Calculated properties

We ran DFT (PBEsol) on ZrTa2N [P4/nmm] (remark: doubtful: two programs disagree under PBEsol) and found that its extinction coefficient at 589 nm is 3.283.